{"formula": "α-Al2O3", "case": "Ga(Al)–C(Al) pair", "xc": "HSE06", "remark": "C_Al–Ga_Al(-1) has rearranged away from the named sites; C_Al–Ga_Al(-4) has rearranged away from the named sites; the host may rearrange around C_Al–Ga_Al(-4); C_Al–Ga_Al(-4) may not be converged", "transition level above valence band (-1/-4) [eV]": 6.02, "transition level below conduction band (-1/-4) [eV]": 2.08}
{"formula": "YRh5", "sg": "P6/mmm", "case": "(10-11) surface, ending in half a plane of Rh over Rh and YRh2", "xc": "r²SCAN", "work function [eV]": 4.3}
{"formula": "H-type La2Si2O7", "case": "C(O) center, 2i site at (0.3, 0.9, 0.98)", "xc": "HSE06", "remark": "further charges may be stable", "emission width at 300 K (hole capture at charge -1) [eV]": 0.86}
{"formula": "NiPt5", "sg": "Cmmm", "xc": "r²SCAN", "magnetic moment [μB per atom]": 0.4}
{"formula": "rhombohedral Ag3K3As2", "sg": "R-3m", "case": "Sr(Ag) center", "xc": "r2SCAN+rVV10 with HSE06 band edges", "transition level above valence band (+1/0) [eV]": 1.43, "transition level below conduction band (+1/0) [eV]": 0.21}
{"formula": "MgAl2TiO6", "sg": "R3", "case": "Be on Al's site, site 3a at 0 0 0.21", "xc": "r2SCAN with HSE06 band edges", "unpaired electrons (charge +2)": 1, "unpaired electrons (charge +1)": 0.00, "unpaired electrons (charge 0)": 1, "unpaired electrons (charge -1)": 0.00}
{"formula": "rhombohedral In2AsSe", "sg": "R-3m", "case": "neutral V(Se) center, under selenium-rich conditions", "xc": "r²SCAN", "unrelaxed formation energy [eV]": 2.81}
{"formula": "orthorhombic SmSeO3Cl", "sg": "Pnma", "case": "(001)-oriented surface, top layer OCl, then Se, from the bulk band edges", "xc": "r²SCAN", "remark": "4f levels left out", "electron affinity [eV]": 2.6}
{"formula": "tetragonal V4Ag2SrO12", "sg": "P4/nbm", "case": "neutral Vac(V) center, under vanadium-rich conditions", "xc": "r²SCAN", "formation energy [eV]": 11.1}
{"formula": "monoclinic HfO2", "sg": "P21/c", "case": "Sc(Hf)–N(O) pair", "xc": "PBE0", "remark": "N_O–Sc_Hf(+3) has rearranged away from the named sites", "binding energy (positive if they attract) (N_O(+4) + Sc_Hf(-1) → N_O–Sc_Hf(+3)) [eV]": 1.47}
{"formula": "beta-V2N", "sg": "P-31m", "case": "dilute O solute on N's site", "xc": "r²SCAN", "remark": "with a chemical potential of -3.22 eV for the replaced atom", "heat of solution from its element [eV]": -4.05}
{"formula": "orthorhombic MnP", "sg": "Pnma", "case": "(100) surface, ending in half a plane of Mn over P", "xc": "r²SCAN", "work function [eV]": 4.1}
{"formula": "calcite-type ScBO3", "sg": "R-3c", "case": "Ge(B) center", "xc": "r2SCAN with HSE06 band edges", "remark": "further charges may be stable", "zero phonon line (hole capture at charge -1) [eV]": 4.19, "relaxation energy (hole capture at charge -1) [eV]": 1.43, "mean phonon energy (hole capture at charge -1) [meV]": 66, "lower bound on the Huang Rhys factor (hole capture at charge -1)": 21.6, "classical barrier to nonradiative capture (hole capture at charge -1) [eV]": 1.33, "emission peak if radiative (hole capture at charge -1) [eV]": 2.76}
{"formula": "orthorhombic C4H6MnO6", "sg": "P212121", "case": "(001)-oriented surface, top layer H (out of H3O2), then H2O2 (out of H3O2) and MnO", "xc": "r2SCAN+U+rVV10", "surface energy [J/m²]": 0.5}
{"formula": "S-Al2CuMg", "case": "neutral V(Mg) center, under magnesium-rich conditions", "xc": "r²SCAN", "formation energy [eV]": 1.3}
{"formula": "SrSnF4", "sg": "P4/nmm", "case": "(001) surface, ending in Sn over 2 F, from the bulk band edges", "xc": "HSE06", "ionization energy [eV]": 6.2}
{"formula": "cubic SnVFe2", "sg": "Fm-3m", "case": "(110)-oriented surface, top layer SnVFe2, then SnVFe2", "xc": "r²SCAN", "tensile surface stress averaged over directions [N/m]": 2.2}
{"formula": "cubic SnBaO3", "sg": "Pm-3m", "case": "(210)-oriented surface, top layer half a layer of BaO, then SnO2, from the bulk band edges", "xc": "HSE06", "electron affinity [eV]": 3.4, "measured": "SnBaO3 (Pm-3m): electron affinity 3.91 eV"}
{"formula": "monoclinic ordered Ga0.125Al0.875N", "sg": "Cm", "case": "V(N) center, 4b lattice site, (x, y, z) = (0.15, 0.25, 0.17), growth limit where this defect forms most easily", "xc": "r2SCAN with HSE06 band edges", "formation energy with Fermi level in mid gap [eV]": 3.12}
{"formula": "monoclinic Ca5B3O9F", "sg": "Cm", "case": "Be(B) center, Wyck. 4b, frac. coords. 0.42 0.3 0.05", "xc": "HSE06", "transition level above valence band (0/-1) [eV]": 1.24, "transition level below conduction band (0/-1) [eV]": 4.80}
{"formula": "tetragonal Co2YB2", "sg": "I4/mmm", "case": "(001)-oriented surface, top layer half a layer of Y, then B", "xc": "r²SCAN", "work function [eV]": 2.2}
{"formula": "γ-TeO2", "case": "(011)-oriented surface, top layer Te, then 2 O, from the bulk band edges", "xc": "HSE06", "ionization energy [eV]": 7.0}
{"formula": "V2B3", "sg": "Cmcm", "case": "(110) surface, ending in V over V and B", "xc": "r²SCAN", "work function [eV]": 4.3}
{"formula": "monoclinic Au2Ir3La6", "sg": "C2/m", "case": "(001)-oriented surface, top layer half a layer of Au, then 3 La", "xc": "r²SCAN", "surface energy [J/m²]": 0.6}
{"formula": "AlN", "case": "diffusion of interstitial Ni, q=+2, unpaired electrons: 2", "xc": "RPA+ on HSE06's orbitals", "remark": "this method missed its lab check", "migration barrier (within the (0 0 1) plane) [eV]": 2.03}
{"formula": "cubic Ni2CsF6", "sg": "Fd-3m", "case": "(100)-oriented surface, top layer CsF4, then F", "xc": "r²SCAN", "work function [eV]": 6.8}
{"formula": "marcasite-type CoSb2", "case": "(010)-oriented surface, top layer Sb, then Co", "xc": "r²SCAN", "surface energy [J/m²]": 1.1}
{"formula": "orthorhombic ZrBiAgS4", "sg": "Imma", "case": "(011)-oriented surface, top layer half a layer of Bi, then Ag, from the bulk band edges", "xc": "r²SCAN", "electron affinity [eV]": 4.2}
{"formula": "LiNbO3-type ZnGeO3", "sg": "R3c", "xc": "r²SCAN", "volume [Å³ per atom]": 9}
{"formula": "monoclinic Sr2P2S6", "sg": "P21/c", "case": "Cl(S) center, at (0.36, 0.5, 0.26) on a 4e lattice site", "xc": "DD-RSH-CAM", "transition level above valence band (+1/-1) [eV]": 2.60, "transition level below conduction band (+1/-1) [eV]": 2.50}
{"formula": "orthorhombic Cu4Bi4S9", "sg": "Pnma", "case": "V(S) center, 4c lattice site at (0.19, 0.25, 0.25) in reduced coordinates", "xc": "HSE06", "remark": "further charges may be stable", "transition level above valence band (0/-2) [eV]": 1.03, "transition level below conduction band (0/-2) [eV]": 0.51}
{"formula": "monoclinic AlBiS3", "sg": "P21/c", "case": "(001)-oriented surface, top layer S, then Al", "xc": "r2SCAN+rVV10", "outer atoms move out from slab middle (S) [Å]": -0.45}